According to HSE, Mg_Ga-Zn_Ga in wurtzite GaN (space group No. 186) (charge -1, spin 1/2, about C1 symmetry, nucleus: Ga with 4 N at 1.92 to 1.96 Å, 3.64 Å from the atom with the most spin) (remark: the isotropic part lacks core polarization) has a ⁶⁹Ga principal hyperfine coupling constant (smallest in magnitude) of -21.3 MHz, an intermediate-magnitude principal value of the ⁶⁹Ga hyperfine tensor of -22.4 MHz and a principal value of A(⁶⁹Ga) with the greatest magnitude of -23.0 MHz.